At the r2SCAN + spin-orbit coupling level, LiCsCl2F8 (C2/m, No. 12) shows a valence-band spin-splitting energy of 0.00 meV, a valence-band linear Rashba/Dresselhaus spin-splitting coefficient of 0.00 eV Å, a spin splitting Δ_CB of 0.00 meV and a spin-splitting coefficient α for conduction electrons of 0.00 eV Å.
According to r2SCAN+rVV10, promethium palladium antimonide (PmPdSb) (F-43m, No. 216) (remark: 4f levels left out) has a calculated VBM–CBM gap of 0.31 eV.
At the DFT-r2SCAN level, Cu3Au4Al intermetallic (I4/mmm, No. 139) shows a ρ of 14.1 g/cm3.
According to DFT-r2SCAN, Ti2Mn3Fe (R-3m) has a N(E_F) of 0.46 per eV per atom.
According to r2SCAN+rVV10, AlTlPo2 (I4/mcm, No. 140) has a formation energy per atom of -0.35 eV atom⁻¹.
At the DFT-r2SCAN level, Hf4AlGeC2 (P-6m2) shows an intensity reflection coefficient at 450 nm of 42 %, an intensity reflection coefficient at 550 nm of 45 %, an intensity reflection coefficient at 633 nm of 54 % and an intensity reflection coefficient at 650 nm of 56 %.
According to DFT-r2SCAN, SrMgPt2In intermetallic (I-4m2, No. 119) has a bulk modulus of 86 GPa.
According to DFT-HSE06, BaCuAs2O7 (P21/c) has a largest sphere-integrated Cu moment magnitude of 0.77 μ_B.
According to DFT-r2SCAN, Sr2Pt3ZnGa4 intermetallic (P-4m2, No. 115) has an ω_p of 4.83 eV, a v_F,rms of 6.26 ×10⁵ m/s, a ρ·λ of 13.7 ×10⁻¹⁶ Ω m², a lowest plasma frequency ω_p of 3.41 eV, a Drude plasma energy (maximum over directions) of 5.40 eV and a ρ_0λ along the best axis of 10.8 ×10⁻¹⁶ Ω m².
According to DFT-r2SCAN, Mg2InGa4 intermetallic (P1, No. 1) has a Bader partial charge averaged over Mg sites of 1.50 e, a Bader partial charge averaged over In sites of -0.34 e and a Bader partial charge averaged over Ga sites of -0.66 e.
At the DFT-r2SCAN level, Y2Ru5Ga9 intermetallic (I4/mmm, No. 139) shows a calculated VBM–CBM gap of 0.00 eV.
At the r2SCAN+rVV10 level, MnRb2SeS2 (C2/m, No. 12) shows a n(S 3p) per atom summed over filled states of 4.8 and an occupied S 3p band center relative to the valence band maximum of -2.52 eV.